amorphous In-Ga-O with In:Ga = 3:1, Ga atom (bonded to 6 O; to 5 O without the defect; 2.63 Å from the defect) at interstitial H (charge -1; as a hydroxyl; nearest metals In at 2.6 Å, Ga at 2.6 Å, In at 2.8 Å, In at 2.8 Å and In at 3.1 Å) | r2SCAN (remark: not checked against measurements; a learned potential made the glass; it may ionize in a larger cell; metals trap two of the electrons, and in HSE06 such forms are almost never as stable as charge +1; includes a lasting rearrangement of the glass; without the cell's charged background, about 0.2 eV higher per unit of positive charge; with the core hole its sign may differ) | initial-state ΔBE(Ga 1s) vs. the Ga mean in the defect-free film -0.32 eV | initial-state ΔBE(Ga 1s) vs. the same atom without the defect -0.11 eV
amorphous oxide with a metal composition of In:Ga:Zn = 1:3:2, Ga atom (bonded to 4 O; 2.38 Å from the defect) at interstitial H (charge -1; as a hydroxyl; nearest metals Ga at 2.4 Å, Ga at 2.4 Å, In at 2.6 Å, In at 2.6 Å and Ga at 3.0 Å) | r2SCAN (remark: not checked against measurements; a learned potential made the glass; it may ionize in a larger cell; metals trap two of the electrons, and in HSE06 such forms are almost never as stable as charge +1; without the cell's charged background, about 0.2 eV higher per unit of positive charge; with the core hole its sign may differ) | initial-state ΔBE(Ga 1s) vs. the Ga mean in the defect-free film -0.09 eV | initial-state ΔBE(Ga 1s) vs. the same atom without the defect -0.02 eV
amorphous Ga-Zn-O with Ga:Zn = 2:1, Ga atom (bonded to 4 O and 1 H; to 4 O without the defect; 1.87 Å from the defect) at an O vacancy holding two H (charge 0; as two H on metals; the missing O was bonded to 3 Ga; nearest metals Ga at 1.6 Å, Ga at 2.2 Å, Ga at 3.1 Å, Zn at 3.2 Å and Ga at 3.3 Å) | r2SCAN (remark: not checked against measurements; a learned potential made the glass; with the core hole its sign may differ) | initial-state ΔBE(Ga 1s) vs. the Ga mean in the defect-free film 0.45 eV | initial-state ΔBE(Ga 1s) vs. the same atom without the defect 0.43 eV
amorphous Ga2O3, Ga atom (bonded to 5 O; 3.79 Å from the defect) at an O vacancy (charge +2; the missing O was bonded to 3 Ga; nearest metals Ga at 2.2 Å, Ga at 2.4 Å, Ga at 2.7 Å, Ga at 3.4 Å and Ga at 3.5 Å) | r2SCAN (remark: not checked against measurements; a learned potential made the glass; without the cell's charged background, about 0.2 eV higher per unit of positive charge; with the core hole its sign may differ) | initial-state ΔBE(Ga 1s) vs. the Ga mean in the defect-free film 0.17 eV | initial-state ΔBE(Ga 1s) vs. the same atom without the defect 0.19 eV
amorphous oxide with a metal composition of In:Ga:Zn = 1:4:1, Ga atom (bonded to 4 O; 3.74 Å from the defect) at interstitial H (charge +1; as a hydroxyl; nearest metals In at 2.5 Å, In at 2.7 Å, Ga at 3.0 Å, In at 3.2 Å and In at 3.3 Å) | r2SCAN (remark: not checked against measurements; a learned potential made the glass; without the cell's charged background, about 0.2 eV higher per unit of positive charge; with the core hole its sign may differ) | initial-state ΔBE(Ga 1s) vs. the Ga mean in the defect-free film 0.25 eV | initial-state ΔBE(Ga 1s) vs. the same atom without the defect 0.04 eV
amorphous oxide with a metal composition of In:Ga:Zn = 2:1:2, Ga atom (with a share of the trapped electrons; neighbours O at 1.91, 1.99 and 2.05 Å; nearest metal In at 3.09 Å; 1.56 Å from the defect) at an O vacancy holding one H (charge -1; as H on metal; the missing O was bonded to 3 In and 1 Ga; nearest metals Ga at 1.6 Å, In at 2.2 Å, In at 2.4 Å, In at 2.5 Å and Ga at 3.4 Å) | r2SCAN (remark: not checked against measurements; a learned potential made the glass; the structure isn't a minimum in HSE06; it may ionize in a larger cell; metals trap two of the electrons, and in HSE06 such forms are almost never as stable as charge +1; without the cell's charged background, about 0.2 eV higher per unit of positive charge; with the core hole its sign may differ) | initial-state ΔBE(Ga 1s) vs. the Ga mean in the defect-free film 0.06 eV | initial-state ΔBE(Ga 1s) vs. the same atom without the defect -0.20 eV
non-crystalline InGaZnO4, Ga atom (bonded to 5 O; 3.95 Å from the defect) at an O vacancy (charge +2; the missing O was bonded to 3 In and 1 Zn; nearest metals In at 2.2 Å, In at 2.4 Å, Zn at 2.5 Å, In at 2.5 Å and Zn at 3.1 Å) | r2SCAN (remark: not checked against measurements; a learned potential made the glass; without the cell's charged background, about 0.2 eV higher per unit of positive charge; with the core hole its sign may differ) | initial-state ΔBE(Ga 1s) vs. the Ga mean in the defect-free film 0.09 eV | initial-state ΔBE(Ga 1s) vs. the same atom without the defect 0.18 eV
amorphous In-Ga-O with In:Ga = 1:5, Ga atom (bonded to 4 O; 3.61 Å from the defect) at an O vacancy holding one H (charge +1; as H on metal; the missing O was bonded to 3 Ga; nearest metals Ga at 2.0 Å, Ga at 2.2 Å, Ga at 2.7 Å, Ga at 3.0 Å and Ga at 3.3 Å) | r2SCAN (remark: not checked against measurements; a learned potential made the glass; includes a lasting rearrangement of the glass; without the cell's charged background, about 0.2 eV higher per unit of positive charge; with the core hole its sign may differ) | initial-state ΔBE(Ga 1s) vs. the Ga mean in the defect-free film 0.15 eV | initial-state ΔBE(Ga 1s) vs. the same atom without the defect 0.22 eV
amorphous Ga-Zn oxide (Ga:Zn = 1:2), Ga atom (bonded to 4 O; 2.87 Å from the defect) at interstitial H (charge -1; as H on metal; nearest metals Ga at 1.6 Å, Zn at 1.8 Å, Zn at 2.8 Å, Ga at 2.9 Å and Ga at 2.9 Å) | r2SCAN (remark: not checked against measurements; a learned potential made the glass; usually not the lowest form at this charge; without the cell's charged background, about 0.2 eV higher per unit of positive charge; with the core hole its sign may differ) | initial-state ΔBE(Ga 1s) vs. the Ga mean in the defect-free film 0.29 eV | initial-state ΔBE(Ga 1s) vs. the same atom without the defect -0.12 eV
amorphous In-Ga-Zn oxide (In:Ga:Zn = 4:2:3), Ga atom (bonded to 4 O; 3.82 Å from the defect) at interstitial H (charge +1; as a hydroxyl; nearest metals Ga at 2.4 Å, Zn at 2.5 Å, In at 2.5 Å, Zn at 2.7 Å and In at 2.7 Å) | r2SCAN (remark: not checked against measurements; a learned potential made the glass; without the cell's charged background, about 0.2 eV higher per unit of positive charge; with the core hole its sign may differ) | initial-state ΔBE(Ga 1s) vs. the Ga mean in the defect-free film -0.32 eV | initial-state ΔBE(Ga 1s) vs. the same atom without the defect 0.03 eV
amorphous Ga-Zn oxide (Ga:Zn = 5:1), Ga atom (bonded to 4 O; 3.75 Å from the defect) at an O vacancy (charge 0; the missing O was bonded to 3 Ga; nearest metals Ga at 1.5 Å, Ga at 1.6 Å, Ga at 2.2 Å, Ga at 3.4 Å and Ga at 3.7 Å) | r2SCAN (remark: not checked against measurements; a learned potential made the glass; with the core hole its sign may differ) | initial-state ΔBE(Ga 1s) vs. the Ga mean in the defect-free film 0.23 eV | initial-state ΔBE(Ga 1s) vs. the same atom without the defect -0.05 eV
amorphous oxide with a metal composition of In:Ga:Zn = 3:1:2, Ga atom (neighbours O at 1.84, 1.85 and 1.89 Å; H at 1.55 Å; nearest metal Ga at 3.00 Å; 1.55 Å from the defect) at an O vacancy holding one H (charge -1; as H on metal; the missing O was bonded to 2 In and 1 Ga; nearest metals Ga at 1.8 Å, In at 2.2 Å, In at 2.4 Å, Ga at 3.4 Å and Zn at 3.5 Å) | r2SCAN (remark: not checked against measurements; a learned potential made the glass; it may ionize in a larger cell; metals trap two of the electrons, and in HSE06 such forms are almost never as stable as charge +1; without the cell's charged background, about 0.2 eV higher per unit of positive charge; with the core hole its sign may differ) | initial-state ΔBE(Ga 1s) vs. the Ga mean in the defect-free film 0.15 eV | initial-state ΔBE(Ga 1s) vs. the same atom without the defect 0.07 eV